Computed values

Calculations on orthorhombic BeOsMo [No. 46] with DFT-r2SCAN yield an elongation of the equilibrium crystal habit of 1, a flatness of the equilibrium crystal shape of 1.01, a mean surface energy of the equilibrium morphology of 3.31 J/m2, a formation energy of a 5 nm nanoparticle of 0.073 eV per atom and an equilibrium morphology sphericity of 0.97.

Calculations on rhombohedral ordered Mg0.125Zn0.875O2 [No. 148] with r²SCANh yield a calculated band gap of 4.19 eV.

With DFT-HSE06, we obtain for monoclinic UZnSr2O6 [No. 14] (remark: or more) a minimum eigenvalue of the electron effective mass tensor at the HSE06 level of 50 m₀ and a HSE06 conduction-band effective mass in the heavy-mass direction of 50 m₀.

With r²SCAN+rVV10, we obtain for half-Heusler BiMgLi a ρ of 5.19 g/cm^3, an energy relative to competing phases of -79 meV per atom and a cohesion energy of 2.52 eV per atom.

With r²SCAN+rVV10, we obtain for the (011) surface plane of orthorhombic Sc5GeAs2 [No. 62] a work function φ of 3.76 eV.

Calculations on aluminum at the titanium position in monoclinic Ti2Zr3Pb5O15 [No. 8] with the study of a defect (r²SCAN, against HSE06's band edges, with one trapped carrier's self-interaction removed) yield an energy of formation of the defect with the Fermi energy at the gap centre, in the growth limit that favours it of -0.01 eV.

Calculations on the (21-30) surface plane of hexagonal Ta3AsTe3 [No. 176] with r²SCAN+rVV10 yield a work function φ of 4.56 eV.

With DFT-r2SCAN, we obtain for tetragonal In8MgCa2 [No. 123] a magnetic moment of 0.00 μ_B/atom.

Calculations on a neutral oxygen-site vacancy in rhombohedral ErPr3O6 [No. 148] with DFT-r2SCAN (remark: 4f moments left out) yield a change in total cell magnetization due to one vacancy of 0.00 μ_B.

Calculations on monoclinic Bi3LaTe6 [No. 12] with DFT-r2SCAN yield a shear modulus of 11 GPa and an E of 27 GPa.

Calculations on monoclinic Sn8Ga16MgO40 [No. 6] (without spin polarization) with DFT-r2SCAN yield a volume per atom of 11.8 Å³/atom.

With r²SCAN+rVV10, we obtain for hexagonal Sn3Pt2 [No. 194] a shear modulus of 37 GPa and an E of 101 GPa.

Calculations on the (30-1) surface plane of monoclinic Be2Si2As3P [No. 5] with DFT-r2SCAN (remark: on (30−1), nearest to As and Si) yield a kinetic barrier to dissociation of surface-bound H2 with the r2SCAN meta-GGA of 0.23 eV, an energy barrier for dissociating gaseous H2 on the surface (r²SCAN) of 0.157 eV and a r2SCAN TS energy for H2 dissociation relative to the gas-phase molecule and clean surface of 0.16 eV.

With DFT-r2SCAN, we obtain for Ca2CuGa [P21/m] a shear modulus of 17 GPa and an E of 44 GPa.

With DFT-r2SCAN, we obtain for interstitial C in Pd13B2 [P-1] a M_tot(host cell + one C atom) − M_tot(host cell) of 0.00 μ_B.

Calculations on CaPdGa2 [Cmcm] with r²SCAN+rVV10 yield a mean surface energy of the equilibrium morphology of 1.192 J/m2, a dominant facet family's share of the equilibrium crystal shape (ECS) area of 23 %, a flatness of the equilibrium crystal shape of 1.19, an elongation of the equilibrium crystal habit of 1.02, an equilibrium morphology sphericity of 0.96 and a formation energy of a 5 nm nanoparticle of -0.532 eV per atom.